Crystal; Space group; System; Method; Remark; Spin polarisation near the Fermi level [%]; net spin magnetic moment per cell [μB]
UNi4In intermetallic; F-43m, cubic; germanium atom occupying an indium lattice site, 1 in 4; OFR2; doubtful; 37.14; 3.678